With r²SCAN, we obtain for Mg2TeO5 (No. 63) a calculated band gap of 3.0 eV. With r²SCAN, we obtain for the indium gallium aluminum antimonide In2Ga4AlSb7 (No. 44) a volume of 31 Å³/atom. With PBEsol, we obtain for the Mg-Zr-Cu compound MgZr2Cu (No. 99) a volume of 19 Å³/atom. Calculations on LaPtCu2 (R3m) with HSE06 yield a density of states within about 0.2 eV of the Fermi level of 0.335 states/eV per atom and a mean Fermi velocity of 5.793 10⁵ m/s. Calculations on Au2CdSnS4 (I-42m) with PET-OMAD-S (machine-learned potential) (remark: without LO-TO splitting) yield a highest zone-center phonon of 299 cm-1. Calculations on ordered Zn0.5Cd0.5AlCl4 (No. 1) with HSE06+D3(BJ) yield a volume of 26 Å³/atom. Calculations on Sr2CdO3 (I4/mmm) with LDA (remark: doubtful) yield a hole mass (harmonic mean over directions) of 1.160 m_e. With vdW-DF, we obtain for Rb3VO4 (P-43m) a bulk modulus of 34 GPa.